First-principles data

(-111)-oriented monoclinic HfO$_2$ after surface hydroxylation (2.3 × 10¹⁴ terminal and 2.3 × 10¹⁴ bridging OH groups/cm²), Hf atom (bonded to 4 N, and to O of the surface) of intact adsorbed Hf(NEt2)4, adsorbed at a surface density of 0.57 × 10¹⁴ per cm² / HSE06 ΔSCF on r2SCAN+rVV10 geometries (remark: its lab check passed, but had no case like this; its calibration, in a metal, may not carry over; at best metastable, as a reacted form is lower; less sure for a transition metal in a compound) / BE(Hf 4f7/2) relative to E$_{vac}$ of the surface prior to adsorption (single-line experimental calibration): 19.87 eV